compound & case & method & remark & equilibrium trap charge state with EF at Ev of a-InGaZn4O7 [e] & q at EF = E_CBM of amorphous InGaZn4O7 [e] \\
\hline
oxygen-vacancy–hydrogen complex near the interface of an amorphous Al2O3 film on amorphous InGaZn4O7 & 2.2 Å into the amorphous InGaZn4O7 from interface 1 & hybrid DFT (HSE06) & one site in one model; shallow levels aren't counted; the passivant doesn't stay bonded at the defect; includes a wider rearrangement of the stack; its depth differs with its charge & 3 & 1 \\